DFT results

Ga2AlP3 (space group P3m1, #156), indium on the aluminum site (In(Al)) (site 1 of 2), substitution level 1/8 by LDA (remark: doubtful: it includes the strain energy of another functional's geometry) → energy of substitution 0.87 eV
CaIrO3-type MgSiO3, rhenium on the magnesium site (Re(Mg)), 25% Re-doped by r²SCAN → calculated energy gap between occupied and unoccupied states 1.246 eV
HgSnS(010) (space group P21/m, #11), 11.9 Å slab by PBEsol+D3 → CBM depth below vacuum 4.20 eV
Li4Ba2As3P (space group Amm2) by GGA-PBEsol → mean separation ⟨d⟩ between phosphorus and its 5 closest neighbors 2.561 Å
RuSn2 (space group I4/mcm, #140), tungsten on the tin site (W(Sn)), substitution level 1/16 by r²SCAN → cell length a 6.343 Å, lattice parameter c 5.776 Å, mean dopant-site bond length (CN = 15) 3.190 Å, relative change in mean atomic volume -1.102 %
Ni2AuCu (space group I-4m2, #119) by r²SCAN → net spin moment 0.31 Bohr magnetons per atom
NbRuAu(100) (space group Cmcm, #63), 4.6 Å slab by r²SCAN → density of electronic states g(E) within roughly 0.2 eV on either side of the Fermi level 0.871 states/eV per atom
ordered Ba0.5Sr0.5PtSn3 (space group Amm2, #38) by GGA-PBEsol → density of electronic states g(E) within roughly 0.4 eV on either side of the Fermi level 0.359 states/eV per atom, maximum phonon frequency at Γ (simulation cell) 191.6 cm⁻¹, ΔH_mix relative to BaPtSn3 (I4mm) and SrPtSn3 (I4mm) 0.345 meV atom⁻¹
TaPd(101) (space group P4/mmm, #123), 11.5 Å slab by GGA-PBEsol → E_vac − EF 4.83 eV
La5Y3S8 (space group R-3m, #166) by r²SCAN → calculated energy gap between occupied and unoccupied states 0.000 eV
BeCN2(110) (space group I-42d, #122), 13.6 Å slab by HSEsol → ionization energy 7.42 eV
SnTiNb2S8, 2D sheet by GGA-PBEsol → E_vac − EF 5.82 eV
B2NP(100) (space group Pmn21, #31), 7.2 Å slab by r²SCAN → CBM depth below vacuum 3.95 eV
Mg3Si2 (space group P4/mbm) by PET-OMAD-S (machine-learned potential) → ΔEf -0.07 eV per atom
Rb2KCu3As2 (space group R-3m, #166) by r²SCAN → mean atomic volume 26.6 Å³/atom
baddeleyite-type TiO2 (space group P21/c), Y substituting for Ti, 25% Y by GGA-PBEsol → M_tot per cell 1 μB, max. atomic spin moment ms 0.493 μB
TaPt5(100) (space group Cmmm, #65), 9.8 Å slab by r²SCAN → E_vac − EF 5.16 eV
A15 Ta3Au (space group Pm-3n), Ru substituting for Au, 1 in 8 by v2-sregTM → density of electronic states g(E) within roughly 0.4 eV on either side of the Fermi level 1.023 states/eV per atom
alpha-Mg3N2 by SevenNet-l3i5 (machine-learned potential) → ΔEf -0.78 eV per atom; vs experimental value: formation enthalpy -115.2 kcal/mol (298 K)
Mo4BSi(101) (space group P4/mcc, #124), 5.5 Å slab by HSE06 → E_vac − EF 4.17 eV
Al7P2As5 (space group I-4m2, #119), neutral aluminum on the arsenic site (Al(As)) (site 2 of 3), 70-atom host supercell, chemical potentials taken from the elemental phases by r²SCAN+D4 (remark: doubtful: it includes the strain energy of another functional's geometry) → formation energy E_f 4.28 eV
Hf2ZrNbS8 (space group P3m1, #156), arsenic on the sulfur site (As(S)) (site 1 of 8), substitution level 1/24 by r²SCAN → density of electronic states g(E) within roughly 0.4 eV on either side of the Fermi level 0.284 states/eV per atom
Na4NpO5 (space group I4/m, #87) by HSE06 → calculated energy gap between occupied and unoccupied states 4.053 eV, max. atomic spin moment ms 1.246 μB
MgNiO2 (space group Pmmm, #47), fluorine on the oxygen site (F(O)) (next to 4 Mg and 2 Ni), substitution level 1/24 by r²SCAN (remark: doubtful) → M_tot per cell 0.001 μB, max. atomic spin moment ms 1.558 μB